| Formula | Space group | System | Functional | Remark | Result |
|---|---|---|---|---|---|
| Te on P's site in free-standing monolayer phosphorene | - | - | r2SCAN+rVV10 | - | most stable charge with Fermi level in mid gap 0.00 e |
| Σ55 (756)[11-2] symmetric tilt grain boundary in fcc Ir | - | - | r²SCAN | - | shortest Ir-Ir distance 2.52 Å |
| reaction Ti(NH2)CpCl* → Ti(NH2)(Cp)* + Cl* on N/Ti-terminated TiN(100) | - | - | rev-vdW-DF2 | this method puts whole depositions too far uphill | reaction energy (each species adsorbed separately) 0.75 eV |
| gas-phase ligand exchange Al(CH3CH(CH3)O)(CH3)2 + Zn(C2H5)2 → Al(C2H5)(CH3)2 + Zn(CH3CH(CH3)O)(C2H5) | - | - | ωB97X-D3(BJ) | - | Al-O distance (reacting bond in the first reactant) 1.70 Å; Al-O Mayer bond order (reacting bond in the first reactant) 1.14; Hirshfeld charge on the Al in the first reactant 0.61 e; Zn-C distance (reacting bond in the second reactant) 1.96 Å; Zn-C Mayer bond order (reacting bond in the second reactant) 0.97; Hirshfeld charge on the Zn in the second reactant 0.48 e |
| amorphous InGaZnO4 | - | O atom (bonded to 2 In, 1 Ga and 1 Zn; 3.63 Å from the defect) at an O vacancy (charge +2; the missing O was bonded to 3 In and 1 Zn; nearest metals In at 2.1 Å, Zn at 2.2 Å, In at 2.4 Å, In at 2.9 Å and Ga at 3.0 Å) | HSE06 on r2SCAN geometries | such values missed their lab check; a learned potential made the glass | quadrupole coupling C_Q of ¹⁷O 1.96 MHz |
| a shorted capacitor of tetragonal (P4mm) PbTiO3 (001) between Ru-ended RuAl(001) electrodes | - | 17 cation planes thick, ending in PbO, CsCl-type RuAl strained to fit the film, abrupt single-domain model | TASK on r2SCAN+rVV10 geometries | the same calculation in r2SCAN+rVV10 missed its lab check; the electrode is strained by up to 8.0%; includes any change in the interface's bonding | change in the electron barrier on polarization switching (pointing away from the electrode minus toward it) -0.18 eV |
| wurtzite-type AlN with zinc substituted on 16.7% and hafnium on 16.7% of the cation sites | - | (0001) layer biaxially strained by 0%, one Al32Zn8Hf8N48 quasirandom cell, no configurational averaging | GGA-PBEsol | not checked against measurements | lattice constant a 3.219 Å; lattice constant c 5.054 Å |
| polar orthorhombic (Pca2_1) ZrO2, Si on 3.12% of cation sites, uncompensated O vacancies on 3.12% of O sites | - | zero pressure, one Zr31SiO62 SQS | LDA | not checked against measurements | lattice constant a 5.208 Å; lattice constant b 5.001 Å; lattice constant c 4.991 Å |
| silicon-I | - | (C_i–S_Si) defect complex, total magnetization (μB): 1 for q = +1, 0 for q = 0 | HISS | the same atoms are lower as another defect | mass-weighted displacement ΔQ between the charge states (+1/0) 1.02 amu^½ Å; largest displacement of an atom between the charge states (+1/0) 0.08 Å |
| single Zn atom on freestanding monolayer 1H-WS2 with one W and three adjacent S atoms removed from the upper face | - | - | HSE06+rVV10 on r2SCAN+rVV10 geometries | the same calculation in r2SCAN+rVV10 missed its lab check | binding energy (at its deepest site, against the free atom, positive if bound) 1.66 eV; energy relative to the free atom (at the transition state for passing through) -1.50 eV; energy relative to an adatom on the pristine sheet (at its deepest site) -1.46 eV; energy relative to an adatom on the pristine sheet (at the transition state for passing through) -1.31 eV |
| amorphous In-Ga-Zn-O (In:Ga:Zn = 1:3:6) | - | O atom (bonded to 1 In, 1 Ga and 2 Zn; 2.99 Å from the defect) at an O vacancy (charge 0; the missing O was bonded to 1 In, 2 Ga and 1 Zn; nearest metals Ga at 1.7 Å, Ga at 1.7 Å, Zn at 1.8 Å, In at 2.7 Å and Ga at 3.2 Å) | r²SCAN | such values missed their lab check; a learned potential made the glass | quadrupole coupling C_Q of ¹⁷O 1.35 MHz; field-gradient asymmetry η 0.59 |
| bare W(110) surface | - | reaction [S]* + Ru(tmm)(CO)3 → [S]Ru(tmm)(CO)2* + CO (Ru(tmm)(CO)3 = tricarbonyl(trimethylenemethane)ruthenium) at a full inhibitor layer of butanethiol (bound by BuSH → C4H9* + S* + ½ H2; 2.7 per nm²), less one molecule per cell,, at a gas pressure of 10 Pa, in a 1.48 nm² simulation cell | transition-state theory on optB88-vdW//r2SCAN+rVV10 | not checked against measurements; a lower path may exist; an upper limit; from a constrained structure, not a true saddle; the top may be a constrained point on the way into the layer; with estimated vibrations | log10 of the rate constant of the reaction from the adsorbed state in s⁻¹ (250 °C) -14.7 |
| SiH3OC(CH3)(CHC(CH3)(O))* → acac* + SiH3* on Ni/Si-terminated NiSi(111) | - | acac: acetylacetonate | rev-vdW-DF2 | this method missed its lab check; a lower, chelated state may have been missed | activation barrier from the adsorbed reactant 0.32 eV |
| a free-standing (110) film of 8 cation layers cut from monoclinic (P21/c) HfO2 | - | 1×2 cell, bare | r2SCAN+rVV10 | not checked against measurements; the k-mesh can miss a band edge | ionisation energy (mean of both faces) 6.09 eV; electron affinity (mean of both faces) 1.78 eV; calculated band gap (counting any surface states) 4.31 eV |
| single V atom on unsupported monolayer hexagonal BN with a six-atom ring hole passivated by 6 H, one per rim atom | - | - | r2SCAN+rVV10 | this method missed its lab check | binding energy (at its deepest site, against the free atom, positive if bound) 0.81 eV; energy relative to the free atom (at the transition state for passing through) -0.23 eV; energy relative to bulk V (at its deepest site) 4.10 eV; energy relative to bulk V (at the transition state for passing through) 4.68 eV; energy relative to an adatom on the pristine sheet (at its deepest site) -0.14 eV; energy relative to an adatom on the pristine sheet (at the transition state for passing through) 0.43 eV |
| heavily gallium-doped 3C-SiC (F-43m) with 0.926% carbon-site substitution (4.5×10²⁰ cm⁻³) | - | periodic neutral impurities, r2SCAN lattice of the undoped host, spin-orbit coupling neglected | TASK on r2SCAN geometries | not checked against measurements | dopant scattering potential for holes (rms matrix element times cell volume, between states 0.48 Å⁻¹ apart and 0.05 eV from the band edge) 95 eV Å³ |
| gas-phase reaction Si(tBu)(NMe2)3 → Si(NMe2)3 + tBu | - | - | PBE0-D3(BJ) | - | bond dissociation enthalpy at 298 K 305.9 kJ/mol; reaction entropy at 298 K and 1 bar 229 J/(mol K) |
| wurtzite gallium(III) nitride | - | Sb_Ga center, with 1 × 10²⁰ cm⁻³ of charge-neutral defects | HSE06 (partly with r2SCAN force constants) + T-matrix and Boltzmann transport | the same calculation in r2SCAN missed its lab check | mean phonon-defect scattering rate from the force-constant change alone (1 THz) 0.21 ns⁻¹; mean phonon-defect scattering rate from the force-constant change alone (1.5 THz) 1.4 ns⁻¹; mean phonon-defect scattering rate from the force-constant change alone (2 THz) 6.9 ns⁻¹; mean phonon-defect scattering rate from the force-constant change alone (3 THz) 130 ns⁻¹; mean phonon-defect scattering rate from the force-constant change alone (4 THz) 65 ns⁻¹; mean phonon-defect scattering rate from the force-constant change alone (6 THz) 49 ns⁻¹ |
| aqueous GeF3-H + HF reaction (Ge-H cleavage) | - | associative pathway, 3 additional explicit waters, etchant concentration 1 mol/L | DLPNO-CCSD(T)/CBS//B3LYP-D4 plus ωB97M-V/SMD solvation | this method missed its lab check; no saddle was found, so a constrained structure stands in for it | Gibbs energy of the first transition state relative to the separated reactants (Ge-O forms, 25 °C) 34.6 kJ/mol |
| interstitial O in amorphous Ga2O3 | - | at a site where it rests at charge 0 as a peroxide ion, with O bonded to Ga at 1.92 Å, Ga at 2.08 Å, and O bonded to Ga at 1.89 Å, Ga at 2.10 Å | r²SCAN | a learned potential made the glass; not checked against measurements, and a related check on crystals missed; the RPA puts such levels lower in energy; one site in one model; includes a lasting rearrangement of the glass | transition level below conduction band (0/-2) 1.46 eV |
| monoclinic ordered Sc0.125Al0.875N | Cm | Co_i center, chemically ordered alloy, growth conditions giving the lowest formation energy, Δμ(Co) = 0 eV with respect to elemental Co | r2SCAN with HSE06 band edges | a lower state may be missing; not converged with the cell's size; not checked against measurements | formation energy with Fermi level at valence band top (charge -2) 15.21 eV |
| NHN adsorbed on the Mo(321) surface | - | - | rev-vdW-DF2 | this method missed its lab check | formation energy (against NH3(g) and H2(g)) -0.04 eV |
| amorphous In-Ga-Zn-O (In:Ga:Zn = 1:2:1) | - | O atom (bonded to 2 Ga and 1 Zn; 2.89 Å from the defect) at interstitial H (charge +1; as a hydroxyl; nearest metals Ga at 2.4 Å, Ga at 2.4 Å, Zn at 2.4 Å, Ga at 2.7 Å and Zn at 2.8 Å) | r²SCAN | such values missed their lab check; a learned potential made the glass | quadrupole coupling C_Q of ¹⁷O 4.30 MHz; field-gradient asymmetry η 0.56 |
| surface reaction CH3NHCCH2_ads → CH2CNHCH2_ads + H_ads on single-crystal Ru(0001) | - | - | rev-vdW-DF2 | - | C-H distance in the transition state (breaking bond) 1.48 Å; magnitude of the transition state's imaginary frequency (rigid slab) 981 cm-1; net Bader charge on the adsorbate in the transition state -0.45 e; zero-point correction to the forward barrier -0.17 eV |